When an N atom (bonded to 3 C, and to Zn of the surface) of intact adsorbed (3-dimethylaminopropyl)dimethylindium on non-crystalline InGaZnO4 carrying 6.9 OH per nm² of surface (adsorbed at a surface density of 0.86 × 10¹⁴ per cm²) is calculated with PBEsol ΔSCF on r2SCAN+rVV10 geometries (remark: its lab check passed, but had no case like this; one small patch, and a learned potential made the glass; the surface is metastable, as it has a lower form; partly dissociated, with a bond stretched by over 18%; a bond of the surface opens), the N 1s BE (vs. E_vac of the adsorbate-free surface, one-point calibration to experiment) is 404.93 eV.